First-principles data

* CdP2(100) with an Ag(111) overlayer, coincidence cell 2: r2SCAN+rVV10 smallest cross-interface atomic separation 2.55 Å, potential step due to the interface dipole 0.344 eV